When the gas-phase reaction ZrMeCl3 → ZrCl3 + Me is calculated with a collision-limit estimate on r²SCAN-D4//PBE0-D3(BJ) (remark: not checked against measurements), the log10 of an upper bound on the high-pressure rate constant in s⁻¹ at 200 °C is -13.1, the log10 of an upper bound on the high-pressure rate constant in s⁻¹ at 300 °C is -7.8 and the log10 of an upper bound on the high-pressure rate constant in s⁻¹ at 400 °C is -4.0.

We ran a collision-limit estimate on ωB97M-V//PBE0-D3(BJ) on the gas-phase reaction [NiCl2]2 → 2 NiCl2 (remark: not checked against measurements; spin-contaminated; a ground state's spin is unsure) and found that its log10 of an upper bound on the high-pressure rate constant in s⁻¹ at 200 °C is 2.8, its log10 of an upper bound on the high-pressure rate constant in s⁻¹ at 300 °C is 5.3 and its log10 of an upper bound on the high-pressure rate constant in s⁻¹ at 400 °C is 7.1.

When the gas-phase reaction Al(CH2Ph)Cl2 → AlCl2 + CH2Ph is calculated with a collision-limit estimate on CCSD(T)//PBE0-D3(BJ) (remark: not checked against measurements), the log10 of an upper bound on the high-pressure rate constant in s⁻¹ at 200 °C is -13.2, the log10 of an upper bound on the high-pressure rate constant in s⁻¹ at 300 °C is -7.5 and the log10 of an upper bound on the high-pressure rate constant in s⁻¹ at 400 °C is -3.5.

We ran a collision-limit estimate on PBE0-D3(BJ) on the gas-phase reaction Ta(CH2Ph)Cl4 → TaCl4 + CH2Ph (remark: not checked against measurements) and found that its log10 of an upper bound on the high-pressure rate constant in s⁻¹ at 200 °C is -0.2, its log10 of an upper bound on the high-pressure rate constant in s⁻¹ at 300 °C is 3.3 and its log10 of an upper bound on the high-pressure rate constant in s⁻¹ at 400 °C is 5.8.

We ran a collision-limit estimate on r²SCAN-D4//PBE0-D3(BJ) on the gas-phase reaction Ti(C5Me5)(OMe)3 → Ti(OMe)3 + C5Me5 (remark: not checked against measurements) and found that its log10 of an upper bound on the high-pressure rate constant in s⁻¹ at 200 °C is -8.4, its log10 of an upper bound on the high-pressure rate constant in s⁻¹ at 300 °C is -2.9 and its log10 of an upper bound on the high-pressure rate constant in s⁻¹ at 400 °C is 0.9.

We ran a collision-limit estimate on ωB97M(2)//PBE0-D3(BJ) on the gas-phase reaction Si(NiPr2)(OMe)3 → Si(OMe)3 + NiPr2 (remark: not checked against measurements) and found that its log10 of an upper bound on the high-pressure rate constant in s⁻¹ at 200 °C is -26.3, its log10 of an upper bound on the high-pressure rate constant in s⁻¹ at 300 °C is -18.1 and its log10 of an upper bound on the high-pressure rate constant in s⁻¹ at 400 °C is -12.4.

We ran a collision-limit estimate on CCSD(T)//PBE0-D3(BJ) on the gas-phase reaction AlCl2(NMe2) → AlCl2 + NMe2 (remark: not checked against measurements) and found that its log10 of an upper bound on the high-pressure rate constant in s⁻¹ at 200 °C is -23.9, its log10 of an upper bound on the high-pressure rate constant in s⁻¹ at 300 °C is -16.3 and its log10 of an upper bound on the high-pressure rate constant in s⁻¹ at 400 °C is -11.0.

We ran a collision-limit estimate on ωB97M-V//PBE0-D3(BJ) on the gas-phase reaction In(Me-amd) → In + Me-amd (Me-amd: N,N'-dimethylacetamidinato) (remark: not checked against measurements; spin-orbit coupling is treated only roughly) and found that its log10 of an upper bound on the high-pressure rate constant in s⁻¹ at 200 °C is -18.1, its log10 of an upper bound on the high-pressure rate constant in s⁻¹ at 300 °C is -12.1 and its log10 of an upper bound on the high-pressure rate constant in s⁻¹ at 400 °C is -7.9.

When the gas-phase reaction Sb(OH) → Sb + OH is calculated with a collision-limit estimate on r²SCAN-D4//PBE0-D3(BJ) (remark: not checked against measurements), the log10 of an upper bound on the high-pressure rate constant in s⁻¹ at 200 °C is -17.8, the log10 of an upper bound on the high-pressure rate constant in s⁻¹ at 300 °C is -12.0 and the log10 of an upper bound on the high-pressure rate constant in s⁻¹ at 400 °C is -8.0.

When the gas-phase reaction [Sc(vinyl)3]2 → 2 Sc(vinyl)3 is calculated with a collision-limit estimate on CCSD(T)//PBE0-D3(BJ) (remark: not checked against measurements), the log10 of an upper bound on the high-pressure rate constant in s⁻¹ at 200 °C is 0.6, the log10 of an upper bound on the high-pressure rate constant in s⁻¹ at 300 °C is 4.0 and the log10 of an upper bound on the high-pressure rate constant in s⁻¹ at 400 °C is 6.3.

When the gas-phase reaction Fe(mmp)2 → Fe(mmp) + mmp (mmp: 1-methoxy-2-methyl-2-propoxo) is calculated with a collision-limit estimate on ωB97M(2)//PBE0-D3(BJ) (remark: not checked against measurements), the log10 of an upper bound on the high-pressure rate constant in s⁻¹ at 200 °C is -29.2, the log10 of an upper bound on the high-pressure rate constant in s⁻¹ at 300 °C is -20.4 and the log10 of an upper bound on the high-pressure rate constant in s⁻¹ at 400 °C is -14.3.

We ran a collision-limit estimate on ωB97M-V//PBE0-D3(BJ) on the gas-phase reaction ZrI2 → ZrI + I (remark: not checked against measurements; a ground state's spin is unsure; spin-orbit coupling is treated only roughly) and found that its log10 of an upper bound on the high-pressure rate constant in s⁻¹ at 200 °C is -24.8, its log10 of an upper bound on the high-pressure rate constant in s⁻¹ at 300 °C is -17.7 and its log10 of an upper bound on the high-pressure rate constant in s⁻¹ at 400 °C is -12.8.

When the gas-phase reaction GaCl2(SH) → GaCl2 + SH is calculated with a collision-limit estimate on CCSD(T)//PBE0-D3(BJ) (remark: not checked against measurements), the log10 of an upper bound on the high-pressure rate constant in s⁻¹ at 200 °C is -19.7, the log10 of an upper bound on the high-pressure rate constant in s⁻¹ at 300 °C is -13.2 and the log10 of an upper bound on the high-pressure rate constant in s⁻¹ at 400 °C is -8.7.

We ran a collision-limit estimate on ωB97M-V//PBE0-D3(BJ) on the gas-phase reaction Mn(dmamp)2 → Mn(dmamp) + dmamp (dmamp: 1-dimethylamino-2-methyl-2-propoxo) (remark: not checked against measurements; the functionals disagree widely) and found that its log10 of an upper bound on the high-pressure rate constant in s⁻¹ at 200 °C is -27.2, its log10 of an upper bound on the high-pressure rate constant in s⁻¹ at 300 °C is -18.6 and its log10 of an upper bound on the high-pressure rate constant in s⁻¹ at 400 °C is -12.6.

When the gas-phase reaction GeF4(OMe2) → GeF4 + Me2O is calculated with a collision-limit estimate on PBE0-D3(BJ) (remark: not checked against measurements; at the collision or kT/h limit), the log10 of an upper bound on the high-pressure rate constant in s⁻¹ at 200 °C is 13.0.

We ran a collision-limit estimate on ωB97M(2)//PBE0-D3(BJ) on the gas-phase reaction SnMe3(NEt2) → SnMe3 + NEt2 (remark: not checked against measurements) and found that its log10 of an upper bound on the high-pressure rate constant in s⁻¹ at 200 °C is -10.4, its log10 of an upper bound on the high-pressure rate constant in s⁻¹ at 300 °C is -5.2 and its log10 of an upper bound on the high-pressure rate constant in s⁻¹ at 400 °C is -1.6.